Calculated properties

Q: What does r2SCAN meta-GGA give for Ag4TiSiTe6 [Cm]?
A: The ΔE_mix vs. Cmc21 Ag2TiTe3 and Cmc21 Ag2SiTe3 is -2.023 meV per atom.